First-principles data

r2SCAN0 predicts that MgCd2SSe2 [P3m1, No. 156] has a theoretical min. direct gap of 2.828 eV.
DFT-r2SCAN predicts that NbMoRuCo [F-43m, No. 216] (-2.4% uniaxial strain along [111]) (remark: doubtful) has a volume of 14.6 Å3/atom.
HLE17 gives RbSnTe2 [I4/mcm, No. 140] (on the lattice of KSnTe2) a near-Fermi-level density of states (DOS, window half-width ≈ 0.2 eV) of 0.365 states/eV per atom.
PET-OMat-S (machine-learned potential) predicts that Sn3Cu2AgS8 [R-3m] has an isotropic shear modulus μ (Hill approximation) of 14.54 GPa, a VRH Young's modulus of 39.75 GPa, a C11 of 117.5 GPa, a C12 of 58.13 GPa, a C13 of 24.24 GPa and a C33 of 53.13 GPa.